DFT results

With r2SCAN+rVV10, we obtain for initially bare tetragonal SrTiO3(001), SrO-ended, after replacing 9.9 O per nm² by S (1.21 nm² cell) (remark: the slab may be too thin; this coverage is unstable against its neighbours, or a lower structure was missed) a number of broken back bonds in the cell of 0.